{"compound": "PtPdNi2Si3Ge", "space_group": "Pm", "method": "PBEsol", "average bond length from Si to its 8 closest atoms [Å]": 2.516, "average bond length from Ge to its 8 closest atoms [Å]": 2.551}
{"compound": "PtPdNi2Si2Ge2", "space_group": "Pm", "method": "PBEsol", "average bond length from Si to its 8 closest atoms [Å]": 2.546, "average bond length from Ge to its 8 closest atoms [Å]": 2.565}